DFT results

low quartz (O2Si), nearest-neighbor C_Si–Cu_i pair, charge 0, spin 1/2, about C2 symmetry, nucleus: O with 2 Si at 1.61 Å, 3.14 Å from the atom with the most spin, mean of 2 alike; r2SCAN on HSE06 geometries (remark: in a test radical the isotropic part was over 25% off the all-electron value); ¹⁷O A_iso -1.43 MHz; anisotropic ¹⁷O hyperfine coupling constant b (A∥ = a + 2b) -0.59 MHz
monoclinic HfO2 in P2_1/c, Cr_Hf, charge -1, spin 3/2, about C1 symmetry, nucleus: O with 1 Cr at 2.09 Å and 3 Hf at 2.13 to 2.24 Å, 2.09 Å from the atom with the most spin; r2SCAN on HSE06 geometries (remark: in a test radical the isotropic part was over 25% off the all-electron value); ¹⁷O A_iso 0.78 MHz; anisotropic ¹⁷O hyperfine coupling constant b (A∥ = a + 2b) 0.67 MHz